1. AlMoTaTi (P4mm), Hf substituting for Ta, site fraction 1/8: r2SCAN cell parameter a 3.283 angstrom, lattice constant c 6.117 angstrom, average nearest-neighbor distance at the 14-coordinate dopant site 2.992 angstrom, relative variation of the volume per atom 0.701 %
2. Rh3CaO4 (Pm-3n), neutral Rh monovacancy, supercell of 32 atoms: revTPSS (remark: doubtful: the average over energy may be far from the value at the Fermi level itself, and can even change the other way) electronic density of states near the Fermi level (within about 0.4 eV) 0.783 states/eV per atom
3. 4H-AgI (P6_3mc), two-dimensional (2D) nanosheet, layer number N = 1: HSE06+BSE Eb^exc of the direct-exciton ground state 0.950 eV, energy of the lowest optically active exciton 2.207 eV
4. InWBa2O6 (Fm-3m): SG4 electronic density of states near the Fermi level (within about 0.4 eV) 0.579 states/eV per atom
5. YTiIr2Al (I-4m2), neutral Y vacancy, 25-atom cell: HSE06 electronic density of states near the Fermi level (within about 0.4 eV) 0.508 states/eV per atom
6. Ca3Ga4Al2 (C2/m), (010) surface, 8.8 Å film: r²SCAN+SOC work function 3.86 eV
7. ordered MgIn0.8Ga0.2 (P4/mmm): PBEsol electronic density of states near the Fermi level (within about 0.4 eV) 0.375 states/eV per atom
8. Y6RuI10 (P-1), neutral Ru-on-I antisite (site 2 of 5), 34-atom cell: r2SCAN total spin moment ms of the cell 1 μB, maximum local spin moment 0.164 μB
9. MnInScSe3 (Cmcm): HISS (remark: not the ground state) maximum local spin moment 4.389 μB
10. TaAlSi (P3212), (0001) surface, 11.2 Å film: MS-B86bl surface energy σ 2.09 J/m²
11. Pt9Ca2Sr (C2/m), Hf substituting for Ca, site fraction 1/6: r2SCAN cell parameter a 9.372 angstrom, cell parameter along the b axis 5.409 angstrom, lattice constant c 9.297 angstrom, average nearest-neighbor distance at the 16-coordinate dopant site 3.190 angstrom, relative variation of the volume per atom -0.633 %
12. FeSc2SrO6 (R-3), Co substituting for Fe, site fraction 1/4: r2SCAN (remark: doubtful: the cells may differ in a second way, such as a distortion that only some of them made, so their differences needn't come from the stated change) ΔE_sub 1.06 eV